First-principles data

Within DFT-r2SCAN, an In atom (bonded to 5 O at 2.03 to 2.50 Å) in a-InGaZnO4 at a low density of 5.53 g/cm³ (defect-free, quenched sample 6) (remark: such values missed their lab check, which had only other elements; a learned potential made the glass) is found to have a ¹¹⁵In C_Q of 308 MHz and a quadrupolar asymmetry of 0.41.